Simulation summary

c-indium sesquioxide, defect pair of substitutional Ga on the In site and the In vacancy (GaIn–VIn), in its lowest form at each charge; DFT-r2SCAN (remark: its two charges lie on unlike sites or axes; not checked against measurements); charge-state transition level (−/3−) referenced to the VBM: 1.46 eV; pressure coefficient of the (-1/-3) transition level relative to the valence band maximum: 28 meV/GPa; pressure coefficient of the (-1/-3) transition level relative to the conduction band, as depth below the CBM: 6 meV/GPa